First-principles data

With r²SCAN+rVV10, we obtain for SrHg6Te (Cmcm) (wavelength: 633, thickness: 10) a least plasma energy over polarisations of 0.74 eV, a reflectance at 633 nm of 47 %, a plasmonic quality −ε1/ε2 at 633 nm of 0.00, a lightness L* of 78, a redness a* of -3 and a yellowness b* of -6.